DFT results

GW (G0W0@PBE) run on GeF2 [P2_12_12_1] finished: calculated smallest direct gap = 6.489 eV